1. La$_{2}$Ru$_{2}$Zn (space group C2/m), neutral lanthanum-on-ruthenium antisite defect ($\mathrm{La_{Ru}}$), 30-atom cell: PBEsol N(E) within ~0.4 eV of E$_{F}$ 0.738 states/eV per atom
2. ZrNbSe2Te2 (space group P2/m): r²SCAN+D3(BJ) N(E) within ~0.4 eV of E$_{F}$ 0.510 states/eV per atom
3. BaMg$_{2}$AgSi (space group Fmm2): HSE06 N(E) within ~0.4 eV of E$_{F}$ 0.374 states/eV per atom
4. LaTeO (space group Cmce): r2SCAN N(E) within ~0.4 eV of E$_{F}$ 0.176 states/eV per atom
5. TaNbRu$_{4}$Rh$_{2}$ (space group Pmm2), neutral vacant ruthenium site ($\mathrm{Va_{Ru}}$) (site 1 of 4), 32-atom cell: HSE06 N(E) within ~0.4 eV of E$_{F}$ 0.720 states/eV per atom
6. Ti$_{2}$WMoTe$_{8}$ (space group P$\bar{6}$m2), tungsten-site tantalum ($\mathrm{Ta_{W}}$), 1 in 4: LDA N(E) within ~0.4 eV of E$_{F}$ 0.531 states/eV per atom
7. SbAs$_{2}$Se$_{6}$ (space group C2/c), arsenic-site tellurium ($\mathrm{Te_{As}}$), 1 in 8: HSE06 N(E) within ~0.4 eV of E$_{F}$ 0.201 states/eV per atom
8. ZrPd$_{6}$Si$_{4}$ (space group P$\bar{6}$m2): HISS N(E) within ~0.4 eV of E$_{F}$ 0.291 states/eV per atom